First-principles data

Within mBEEF, SrAlF6 (Fm-3m) (on the lattice of CaAlF6) is found to have an electronic DOS in a window of about ±0.2 eV centered on the Fermi energy of 1.552 states/eV per atom.